Simulation summary

r²SCAN predicts that PdLaGeP (space group P4/nmm, #129) has a resistivity from phonons at 300 K (in the basal plane) of 32.61 μΩ cm, a resistivity from phonons at 300 K (along c) of 128.0 μΩ cm, an electron-phonon coupling constant λ of 0.482 and an electrons' mean free path at 300 K of 4.519 nm. LDA predicts that MoSeTe (space group Pm, #6) (remark: doubtful) has a mean electron effective mass of 0.67 electron masses. r²SCAN gives PbTiO3 (lead titanate) (space group C2/m, #12) a computed band gap of 2.81 eV. SCAN gives NiCuZnAl (space group P4mm) a density of states within about 0.2 eV of the Fermi level of 0.322 states/eV per atom and a mean Fermi velocity of 8.426 10⁵ m/s. WC predicts that Sr2AlO3H (space group I4mm) has a hole mass (harmonic mean over directions) of 1.212 m_e. MACE-MPA-0 (machine-learned potential) gives Al4Pb (space group I4/m) an elastic constant C11 of 44.92 GPa, an elastic constant C12 of 27.24 GPa, an elastic constant C13 of 35.92 GPa, an elastic constant C33 of 39.66 GPa and an elastic constant C44 of 3.59 GPa. r²SCAN gives V3Ta2 (space group Fmmm, #69) (at 4 GPa) a longest distance from Ta to its first shell of neighbours of 3.326 Å and a change in volume of -1.972 %. HSE06 gives Sr2N2F (space group C2/c, #15) a density of states within about 0.2 eV of the Fermi level of 0.165 states/eV per atom. optB86b-vdW gives PbGe3Te8 (space group P422, #89) a density of states within about 0.4 eV of the Fermi level of 0.267 states/eV per atom. PBEsol gives Hf3SnO8 (space group Immm, #71) a formation energy of -3.05 eV per atom. OFR2 gives LiCaSb (space group I4/mmm, #139) a density of states within about 0.2 eV of the Fermi level of 0.225 states/eV per atom. r²SCAN gives CdNi4Yb (space group F-43m, #216) (-2% biaxial strain in the (111) plane) a volume of 13.5 Å³ per atom. optB86b-vdW predicts that Mg2BC2 (space group I4/mmm) has a formation energy of 0.09 eV per atom. HSE06 gives AlV3 (space group P4/mmm, #123) (-1.6% biaxial strain in the (100) plane) a lowest optical phonon at the zone centre (negative if imaginary) of 167.7 cm⁻¹. vdW-DF2 predicts that WTa2N3 (space group R32, #155) has a formation energy of -0.92 eV per atom. HISS+SOC predicts that Al2CdSeTe3 (space group P1, #1) (on the lattice of ZnAl2SeTe3) has a computed smallest direct gap of 2.802 eV. r²SCAN predicts that Be4Zn4S5Se3 (space group R3m) has a formation energy of -0.97 eV per atom. BEEF-vdW gives ZnCaGeH (space group P4/nmm, #129) (remark: doubtful: it relaxed to a cell whose proportions differ from the given one's by over 8%) a density of states within about 0.2 eV of the Fermi level of 0.266 states/eV per atom. PBEsol gives TaMoAu2 (space group Cmmm) a transverse speed of sound in a polycrystal of 2.155 km/s and an elastic Debye temperature of 284.1 K. r2SCAN+rVV10 gives ScSn2SbS5 (space group R3m, #160) (remark: without LO-TO splitting) a highest zone-center phonon frequency of 344 cm⁻¹. r2SCAN+D3(BJ) gives ZrCuSe2 (space group P-3m1, #164) a formation energy of -1.00 eV per atom. N12 predicts that CuPdMnGe2 (space group I-4m2, #119) has a density of states within about 0.2 eV of the Fermi level of 0.411 states/eV per atom, a spin polarisation near the Fermi level of -8.64 % and a largest spin moment on one atom of 3.378 μB. optB88-vdW predicts that HfMoS3Te (space group P3m1) (at 4 GPa) has a volume of 20.3 Å³ per atom. r²SCAN predicts that Zn2SiGePAs3 (space group P1, #1) has a mean distance from Ge to its 4 nearest neighbours of 2.413 Å. r²SCAN gives B2 MnNi (space group Pm-3m, #221) (+1.6% uniaxial strain along [110], other dimensions held) (remark: without LO-TO splitting) a highest zone-center phonon frequency of 262 cm⁻¹. PBEsol gives Mg2PtPd (space group P4/mmm) a volume of 15.4 Å³ per atom. PET-MAD-S 1.6 (machine-learned potential) gives ZnCuIrSr (space group R3m, #160) (-1.5% uniaxial strain along [1-100]) (remark: without LO-TO splitting) a highest zone-center phonon frequency of 249 cm⁻¹. PET-OMAD-S (machine-learned potential) predicts that Zn3MgSe3Te (space group P3m1, #156) (-1% biaxial strain in the (11-20) plane) (remark: without LO-TO splitting) has a highest zone-center phonon frequency of 304 cm⁻¹. r²SCAN gives D019 SnNi3 (+2.4% uniaxial strain along [1-100]) a density of states within about 0.2 eV of the Fermi level of 0.592 states/eV per atom, an energy relative to the unstrained cell of 4.815 meV/atom and a uniaxial stress, positive in tension of 4.984 GPa. r²SCAN predicts that B4P3Sb (space group Amm2, #38) (+1.5% uniaxial strain along [100], other dimensions held) has a mean distance to the nearest neighbour of 1.997 Å, a shortest distance from B to its first shell of neighbours of 1.930 Å and a longest distance from B to its first shell of neighbours of 2.193 Å. WC predicts that Ca2ThS4 (space group Cmmm) (-4.5% uniaxial strain along [001], other dimensions held) has a computed smallest direct gap of 2.385 eV. HSE06 gives BaSnO3 (barium stannate) (space group R-3c, #167) (remark: doubtful) a computed band gap of 2.60 eV. Measurements on BaSnO3 (perovskite, Pm-3m) find a band gap of 3.1 eV.